trigonal O7Tl4V2 (P-3m1, No. 164) by r²SCAN, averaged at 300 K → mean hole effective mass m_h* 0.70 m_e
cubic InLa6Lu (Fm-3m, No. 225) by r²SCAN → mass per unit volume 6.90 g/cc, energy above the lowest-energy combination of other phases 39 meV atom⁻¹, cohesion energy 3.95 eV atom⁻¹, DOS(E_F) 1.29 per eV per atom
MgNi2Be (P4/mmm) by r²SCAN → formation energy from the elements -0.2 eV atom⁻¹
tetragonal GeLaRu (P4/nmm, No. 129) by r²SCAN+rVV10 → formation energy from the elements -0.7 eV atom⁻¹
orthorhombic Cs2Pd3Se4 (Fmmm, No. 69) by r²SCAN+rVV10 → lowest optic-mode frequency ω_opt,min 55 cm⁻¹, highest zone-centre vibrational frequency including the LO shift 249 cm⁻¹
trigonal RhTe2Tl (P-3m1, No. 164) by r²SCAN+rVV10 → formation energy from the elements -0.4 eV atom⁻¹
tetragonal I4OW (I4/m, No. 87) by r²SCAN+D4 → formation energy from the elements -0.6 eV atom⁻¹
cubic CaH6RhYb (F-43m, No. 216) by PBEsol → formation energy from the elements -0.6 eV atom⁻¹
Ca2MgHg (Fm-3m) by PBEsol → formation energy from the elements -0.3 eV atom⁻¹
monoclinic Cd5LuNi (C2/m, No. 12) by r²SCAN → magnetic moment per atom 0.0 μ_B/atom
Te7O12F4 (C2) by r²SCAN → high-frequency relative permittivity 4.22
hexagonal NaSb3Zn4 (P63/mmc, No. 194) by r²SCAN → magnetic moment per atom 0.0 μ_B/atom